RuNi₄Al₅ (space group C2/m), (100) slab, 11.8 Å thin film
functional: MACE-MPA-0 (machine-learned potential)
γ_surf: 2.0 J/m²

GeO₂ (germanium oxide) (space group Pnma), (100) slab, 9.7 Å thin film
functional: PBEsol
γ_surf: 1.2 J/m²

MgMnZn₆ (space group Amm2), (010) slab, 8.3 Å thin film
functional: AM05
remark: doubtful: it includes the strain energy of another functional's geometry
γ_surf: 1.7 J/m²

MgSe₂ (space group C2/m), (001) slab, 9.7 Å thin film
functional: LDA
γ_surf: 0.6 J/m²

Be2Zn3Se5 (space group R3m), (11-20) surface, 5.8 Å film
functional: sX-LDA
remark: doubtful: it includes the strain energy of another functional's geometry
γ_surf: 0.5 J/m²

Sr₆MgAg (space group I4/mmm), (100) slab, 5.7 Å thin film
functional: r2SCAN
γ_surf: 0.4 J/m²

In5N2PAs2 (space group Imm2), (100) surface, 3.9 Å film
functional: LDA
remark: doubtful: it includes the strain energy of another functional's geometry
γ_surf: 0.6 J/m²

Cu2CdSiS4 (space group I-42m), (100) surface, 13.5 Å film
functional: r²SCAN+SOC
γ_surf: 0.9 J/m²

TiTaMo₄ (space group Cmmm), (100) slab, 6.7 Å thin film
functional: PBEsol
γ_surf: 3.1 J/m²

Ti₆Bi₂N (space group P3̄m1), (0001) slab, 4.8 Å thin film
functional: r2SCAN
γ_surf: 1.4 J/m²

ullmannite-type IrBiTe, (001) slab, 6.5 Å thin film
functional: HSE12
remark: doubtful: it includes the strain energy of another functional's geometry
γ_surf: 0.9 J/m²

Mo2Zn (space group P-3m1), (10-10) surface, 11.5 Å film
functional: r2SCAN
γ_surf: 3.1 J/m²

W₃CrB₄ (space group Imm2), (100) slab, 7.7 Å thin film
functional: r2SCAN
γ_surf: 3.9 J/m²

Cd₃STe₂ (space group Imm2), (100) slab, 11.1 Å thin film
functional: Stillinger-Weber (force field)
γ_surf: 0.6 J/m²

Nb2GaC (space group R-3m), (11-20) surface, 4.7 Å film
functional: PBEsol
γ_surf: 2.6 J/m²

SrCa₂Au (space group P4mm), (110) slab, 10.6 Å thin film
functional: LDA
remark: doubtful: it includes the strain energy of another functional's geometry
γ_surf: 0.7 J/m²